When rhombohedral sodium bismuth telluride NaBiTe2 in R3m is calculated with PBEsol, the unit-cell parameter a is 5.243 angstrom and the lattice parameter c is 20.10 angstrom.
When a (10-10) slab of trigonal AuCuSn2 intermetallic in P-3m1 (11.0 Å film) is calculated with PBEsol, the density of states N(E) averaged over approximately EF ± 0.2 eV is 0.468 states/eV per atom.
We ran PET-OMAD-S (machine-learned potential) on a neutral S vacancy defect (Vac_S) (site 7 of 7) in trigonal NbS7SeW3 in P3m1 (36-atom cell, from the pure elements) (remark: doubtful: it includes the strain energy of another functional's geometry) and found that its ΔEf is 2.9 eV.
When C substituting for N (site 1 of 2) in beta-Si3N4 in P63/m (1 in 16) is calculated with PBE, the net spin magnetic moment per cell is 1 Bohr magnetons and the largest local spin magnetic moment μ_spin is 0.352 Bohr magnetons.
We ran HSE06@PBE on a film with its surfaces parallel to the (11-20) planes of YAlO3 (yttrium monoaluminate) (about 11 Å thick (on the ordered crystal's own axes)) and found that its theoretical Eg is 5.6 eV.
When monoclinic Pt4SSe7 in Pm is calculated with r2SCAN+D3(BJ), the E_f is -0.5 eV atom⁻¹.
We ran LDA on monoclinic SSe3W2 in C2/m and found that its theoretical maximum gap around the Fermi energy is 0.746 eV and its theoretical highest occupied to lowest unoccupied eigenvalue gap is 0.746 eV.
When a (10-10) slab of wurtzite gallium monoarsenide (14.1 Å film) is calculated with PBEsol, the theoretical Eg is 0.6 eV. Experiment gives GaAs (phase not stated) a band gap of 1.42 eV (approximate, undoped).
We ran PBEsol on a (0001) slab of rhombohedral Li5Sn2 intermetallic in R-3m (13.2 Å film) and found that its density of states N(E) averaged over approximately EF ± 0.2 eV is 0.492 states/eV per atom.
We ran PBE on a (001) slab of orthorhombic calcium indium nitride Ca2InN in Cmcm (12.5 Å film) (remark: doubtful) and found that its DOS at EF is 0.390 states/eV per atom.
When a (100) slab of tetragonal strontium nickel germanide SrNi2Ge2 in I4/mmm (4.2 Å film) is calculated with PBE, the density of states N(E) averaged over approximately EF ± 0.2 eV is 0.605 states/eV per atom.
When a (110) slab of cubic TaC (tantalum(IV) carbide) in F-43m (5.0 Å film) is calculated with PW91, the workfunction is 4.0 eV. Measurements on TaC (Fm-3m) find a work function of 3.8 eV.
We ran PET-MAD-S 1.6 (machine-learned potential) on a Si-for-Ga substitution (Si_Ga) (2-fold site) in tetragonal PdGa5 intermetallic in I4/mcm (1 in 20) and found that its ΔE_sub is 0.7 eV.
When orthorhombic lithium bismuth antimonide Li9BiSb2 in Immm is calculated with HSE06@PBE, the theoretical Eg is 1.0 eV.
We ran PET-OMat-S (machine-learned potential) on TiMoFe2 in P4/mmm and found that its volume is 13 A^3/atom.
When Pb4SnS2Se3 in R-3m is calculated with revTPSS, the theoretical Eg is 0.3 eV.